Computed values

Compound  Symmetry  System  Theory  Gravimetric O2 uptake in the first step [%]
cubic perovskite RuSrO3  -  -  r2SCAN  2.7
ordered MoTe0.5S3.5  P1, triclinic  -  r2SCAN+rVV10  23.5
delafossite CuYO2  R-3m, rhombohedral  species: O2, start: crystal  r2SCAN  4.3
AcCoO3  R-3c  -  r2SCAN  4.0